Computed values

Task: estimate the HSE06 hybrid DFT result for a Sc–vacancy defect pair (Sc_Hf–V_O) in monoclinic hafnium(IV) oxide (charge +2, spin 1/2, on the O site with 3 Hf at a mean 2.08 Å, about C1 symmetry, nucleus: Sc with 6 O at 2.04 to 2.17 Å, part of the defect, 2.17 Å from the atom with the most spin) (remark: not checked against measurements).
Answer: e²qQ/h of ⁴⁵Sc -31.2 MHz and asymmetry parameter of the electric-field-gradient (EFG) tensor 0.89